rhombohedral ZnCuPtBa (No. 160) / r2SCAN meta-GGA / real part of the dielectric constant at a wavelength of 633 nm -5.3 / imaginary relative permittivity (2nk) at 633 nm 11
monoclinic PuCuBr$_5$ (No. 15) / r2SCAN+U+rVV10 / atomic volume 32.9 Å³/atom
CaAu2Sb (Pmmm) / r2SCAN meta-GGA / average net Bader charge per Ca atom 1.44 e / average net Bader charge per Au atom -0.64 e / average net Bader charge per Sb atom -0.16 e
RbNa2AcI6 (R3) / r2SCAN+rVV10 / electron occupation of the 4p subshell per rubidium atom 6.0 / DOS-weighted average of E − E$_{VBM}$ over occupied Rb 4p states -9.51 eV / electron occupation of the 6d subshell per actinium atom 1.7 / electron occupation of the 5f subshell per actinium atom 0.5 / DOS-weighted average of E − E$_{VBM}$ over occupied Ac 5f states -1.65 eV / electron occupation of the 5p subshell per iodine atom 5.5
tetragonal nickel (No. 139) / r2SCAN meta-GGA / enthalpy of formation 0.09 eV atom⁻¹
K2UNp2Te6 (C2/m) / r2SCAN+rVV10 / site-resolved magnetic moment (U) 2.31 μ_B / site-resolved magnetic moment (Np) 3.77 μ_B
tetragonal ZrRb$_2$Br$_4$Cl$_2$ (No. 139) / r2SCAN+rVV10 / energy above the hull (EAH) 2 meV per atom / E$_{coh}$ per atom 3.82 eV atom⁻¹ / crystal density 3.82 g/cc
TiTaNb6 (Amm2) / r2SCAN meta-GGA / electron occupation of the 3d subshell per titanium atom 2.7 / centroid of the occupied Ti 3d PDOS (E$_F$ = 0) -1.28 eV / electron occupation of the 5d subshell per tantalum atom 4.0 / centroid of the occupied Ta 5d PDOS (E$_F$ = 0) -1.66 eV / electron occupation of the 4d subshell per niobium atom 4.3 / centroid of the occupied Nb 4d PDOS (E$_F$ = 0) -1.65 eV
Ti2AlC MAX phase (P63/mmc) / r2SCAN meta-GGA / electron occupation of the 3d subshell per titanium atom 2.8 / centroid of the occupied Ti 3d PDOS (E$_F$ = 0) -2.20 eV / electron occupation of the 3p subshell per aluminum atom 2.4 / centroid of the occupied Al 3p PDOS (E$_F$ = 0) -2.50 eV / electron occupation of the 2p subshell per carbon atom 3.3 / centroid of the occupied C 2p PDOS (E$_F$ = 0) -3.41 eV
cubic La$_2$CaSe$_4$ (No. 227) / r2SCAN+rVV10 / electron occupation of the 5d subshell per lanthanum atom 1.7 / electron occupation of the 4f subshell per lanthanum atom 0.2 / DOS-weighted average of E − E$_{VBM}$ over occupied La 4f states -0.58 eV / electron occupation of the 4p subshell per selenium atom 4.9 / DOS-weighted average of E − E$_{VBM}$ over occupied Se 4p states -1.08 eV
tetragonal EuSrH$_2$I$_2$ (No. 99) / r2SCAN+rVV10 / electron effective mass for density of states calculations 0.27 m_e / conduction-band effective DOS at 300 K 3.5e+18 per cm³ / splitting between the lowest CB and the next like-spin CB 0.41 eV / energy distance to the bottom of the conduction band of opposite spin 0.44 eV / density of states effective mass of holes 44 m_e / effective DOS N$_v$ (T = 300 K) 7.3e+21 per cm³
monoclinic SrB$_2$Br$_8$ (No. 15) / r2SCAN+rVV10 / hole mass along the b-axis 5.4 m_e / m* of holes at 11° from the a-axis 25 m_e
orthorhombic In$_4$Co$_2$Y$_5$ (No. 55) / r2SCAN meta-GGA / electron occupation of the 4d subshell per yttrium atom 2.1 / centroid of the occupied Y 4d PDOS (E$_F$ = 0) -1.85 eV / electron occupation of the 3d subshell per cobalt atom 7.8 / centroid of the occupied Co 3d PDOS (E$_F$ = 0) -1.86 eV / electron occupation of the 5s subshell per indium atom 1.1 / centroid of the occupied In 5s PDOS (E$_F$ = 0) -5.79 eV
monoclinic Mg$_2$Sr$_2$Sb$_3$ (No. 12) / r2SCAN+rVV10 / d$_{NN}$(Mg–Sb) 2.82 Å / nearest-neighbour Sb–Sb distance 2.86 Å / d$_{NN}$(Sr–Sb) 3.34 Å
orthorhombic SnNi$_2$Ca$_6$ (No. 71) / r2SCAN meta-GGA / ω$_p$ 1.91 eV / root-mean-square Fermi velocity 2.92 ×10⁵ m/s / electrical resistivity times electron MFP 43.6 ×10⁻¹⁶ Ω m² / minimum plasma frequency 1.43 eV / largest principal plasma frequency 2.57 eV / figure of merit ρλ along the optimal transport axis 28.2 ×10⁻¹⁶ Ω m²
trigonal InCsGeCl$_6$ (No. 149) / HSE06 hybrid DFT / calculated band gap 3.94 eV
monoclinic Mo$_2$ScBa$_3$O$_9$ (No. 8) / r2SCAN+U / energy above the hull (EAH) 0.0 meV per atom / crystal density 6.39 g/cc
tetragonal MnNiSe$_2$ (No. 123) / r2SCAN+rVV10 / real part of the dielectric constant at a wavelength of 633 nm 11 / imaginary relative permittivity (2nk) at 633 nm 16
monoclinic ZnYNaSe$_3$ (No. 11) / r2SCAN+rVV10 / calculated band gap 2.34 eV
trigonal Ga$_2$Sr$_3$SbO$_9$ (No. 164) / r2SCAN meta-GGA / enthalpy of formation -2.37 eV atom⁻¹
orthorhombic AuBi$_3$O$_7$ (No. 20) / HSE06 hybrid DFT / calculated minimum direct band gap 0.05 eV / calculated E$_g$ (with SOC) 0.10 eV / calculated minimum vertical band gap in the presence of SOC 0.10 eV
monoclinic YAgKBr$_5$ (No. 15) / r2SCAN+rVV10 / K-site V$_{zz}$ -1.79 ×10²¹ V/m² / asymmetry parameter η of the K EFG tensor 0.58 / K quadrupolar coupling constant C$_Q$ (absolute value) 2.61 MHz / highest-frequency K NQR line 1.38 MHz / Ag-site V$_{zz}$ -3.41 ×10²¹ V/m² / asymmetry parameter η of the Ag EFG tensor 0.93
La2Au2In3 (C2/m) / r2SCAN meta-GGA / colour parameter L* 81 / CIELAB a* (+ red, − green) 0.00 / b* value 6 / chroma (C*$_{ab}$) 6
cubic Al$_{20}$Cr$_2$Pr (No. 227) / r2SCAN meta-GGA / Pr-5d N(E$_F$) per eV per Pr atom 0.56 / Cr-3d N(E$_F$) per eV per Cr atom 0.91 / Al-3p N(E$_F$) per eV per Al atom 0.23